Computed values

a single ruthenium adatom on Ta(110) whose surface layer is a quarter Au was studied in r2SCAN+rVV10 (remark: this method missed its lab check on metal adatoms; the added element's arrangement is assumed), where its E_ads (vs. isolated atom, negative = bound) equals -6.366 eV. Within ωB97X-D3(BJ), the product adduct in the gas-phase ligand-exchange reaction of TaBr5 with AlI3 to give TaBr4I and AlBrI2 (singlet) is found to have a separation of the aluminum and bromine atoms between which the reaction forms a bond of 2.38 Å and an Al–Br Mayer BO (bond made in the reaction) of 0.74. the exchange reaction Ni(CH2CHCH2)2(g) + AlH3(g) → NiH(CH2CHCH2)(g) + AlH2(CH2CHCH2)(g) was studied in ωB97M-V//ωB97X-D3(BJ) (remark: not checked against measurements), where its enthalpy of the singlet transition state for step 2 of 2 relative to the separated reactants at 298 K equals -97.4 kJ mol⁻¹. Ca-Ti co-doped wurtzite AlN with 25% Ca and 25% Ti on the cation sites (stress-free, one quasi-random Al24Ca12Ti12N48 cell) was studied in DFT-LDA, where its clamped static relative permittivity perpendicular to the c axis equals 11.49 and its static k value along c at fixed strain equals 14.26. Within RPBE ΔSCF on r2SCAN+rVV10 geometries, a surface Ir atom (bonded to 9 Ir, and to 2 C of the adsorbate; level with the adsorbate-free surface's top heavy atom; one of 2 alike) beside intact adsorbed benzotriazole on adsorbate-free Ir(111) (coverage 0.98 per nm²) (remark: its lab check passed, but had no case like this) is found to have an Ir 4f7/2 core-level binding energy (CLBE, Fermi-level reference, aligned to one measured peak) of 60.51 eV and a ΔBE(Ir 4f7/2) vs. the substrate peak of -0.30 eV. Y on Ge's site in diamond-cubic Ge (space group Fd-3m) was studied in DD-RSH-CAM (remark: this method missed its lab check), where its highest stable charge state equals 0.00 e and its lowest stable defect charge state equals -1 e. Within ωB97M-V/C-PCM//B3LYP-D4, the aqueous cleavage of the Si-O bond of Si(OSiH3)2(CH3)-OSiH3 (a cluster model of a low-k organosilicate) by HO2⁻ (keeping its O-O bond) (3 further explicit waters, etchant at 1 mol/L, associative path) (remark: this method missed its lab check; the change with temperature is unreliable) is found to have a log10 of the per-bond transition state theory rate in s⁻¹ at 80 °C in 1 M etchant of 3.6. Within r²SCAN, the cubic NaCl(110) surface (space group Fm-3m, cubic) (15.8 Å slab, with a stepped cut in a cell of 5.60 × 7.92 Å, for the outermost Cl atom) is found to have a Bader charge of -0.89 e and a d_min(Cl-Na) of 2.733 Å. A Zn atom (bonded to 4 O at 1.95 to 2.08 Å) in low-density amorphous structure of InGaZnO4 at 5.24 grams per cubic centimetre (defect-free, quenched sample 6) was studied in r²SCAN (remark: such values missed their lab check; a learned potential made the glass), where its electric quadrupole interaction constant C_Q(⁶⁷Zn) equals -17.8 MHz and its EFG tensor asymmetry equals 0.68. Within CCSD(T)//ωB97X-D3(BJ), gaseous NF2Cl (name: chlorodifluoroamine) (remark: not checked against measurements) is found to have an adiabatic ionization energy (AIE) of 11.33 eV, an EA_ad (anion is a loosely bound fragment complex) of 2.23 eV and a VDE (fragmented anion, loosely held together) of 3.64 eV. aluminum-doped tetragonal Hf0.5Zr0.5O2 (P42/nmc), 6.25% of cation sites, with O vacancies on 1.56% (compensating) plus 3.12% (uncompensated) of O sites (stress-free, one quasi-random Hf15Zr15Al2O61 cell) was studied in r2SCAN+rVV10 (remark: this method missed its lab check; the cell is held, and may deform if free; functionals disagree widely), where its mean static relative permittivity at constant strain equals 64.7, its lowest principal static dielectric constant at constant strain equals 18.9, its middle principal static relative permittivity at fixed strain equals 61.7 and its greatest principal value of the static relative permittivity tensor at zero strain change equals 113.7. A Co substitutional on Hf (Co_Hf) in monoclinic HfO2 (charge +1, spin 1, about C1 symmetry, nucleus: Hf with 7 O at 2.03 to 2.37 Å, 4.1 Å from the atom with the most spin) was studied in HSE (remark: a lower, rearranged state exists; the ground state is unsure), where its spin density integrated over the atom's Voronoi cell equals -0.008 electrons, its N_p↑ − N_p↓ in the atom's PAW sphere equals -0.001 electrons and its d contribution to the site's PAW-sphere spin magnetisation equals -0.007 electrons. the saddle point for the gas-phase MoF6 + Si2H6 → MoHF5 + SiH3SiH2F ligand-exchange reaction (singlet path) was studied in ωB97X-D3(BJ), where its distance between the Si and F atoms of the bond being made equals 2.00 Å and its Si–F Mayer bond order (forming bond) equals 0.39. the reaction chain-C6* → CCCC* + C2* on Al-terminated γ-TiAl(110) (chain-C6: a chain of bare carbon atoms) was studied in r2SCAN+rVV10//rev-vdW-DF2 (remark: the same calculation in rev-vdW-DF2 missed its lab check; the slab's lower magnetic state isn't used), where its activation energy (E_a) relative to the adsorbed reactant state equals 1.08 eV. Within r2SCAN-D4//ωB97X-D3(BJ), the dissociation of gaseous CF3CHFCF3 into CF3CHF and CF3 (parent molecule: 1,1,1,2,3,3,3-heptafluoropropane) (remark: not checked against measurements) is found to have a BDE(0 K) of 3.60 eV. An O atom (bonded to 3 Ga; 3.81 Å from the defect) at interstitial H (charge +1; as a hydroxyl; nearest metals In at 2.7 Å, Ga at 2.7 Å, In at 2.7 Å, Ga at 2.8 Å and In at 2.9 Å) in In-Ga-O in the amorphous phase (In:Ga at. ratio 1:1) was studied in r²SCAN (remark: not checked against measurements; a learned potential made the glass; includes a lasting rearrangement of the glass; without the cell's charged background, about 0.2 eV higher per unit of positive charge; with the core hole its sign may differ), where its initial-state O 1s core-level shift (CLS) from the mean O binding energy in the defect-free film equals 0.64 eV and its O 1s binding energy shift in the initial-state approximation, relative to the same atom without the defect equals 0.17 eV.